Q: What does r²SCAN give for an In atom (with a share of the trapped electrons; neighbours O at 2.03, 2.12 and 2.18 Å; nearest metal Ga at 2.83 Å; 3.03 Å from the defect) at interstitial H (charge -1; as a hydroxyl; nearest metals Ga at 2.6 Å, In at 2.9 Å, In at 3.0 Å, Ga at 3.8 Å and Zn at 3.8 Å) in low-density a-InGaZnO4 (ρ = 4.75 g/cm³) (remark: a learned potential made the glass; metals trap two of the electrons, and in HSE06 such forms are almost never as stable as charge +1)?
A: The change in atomic-sphere s occupancy Δn_s (same atom, with the defect minus without) is 0.13.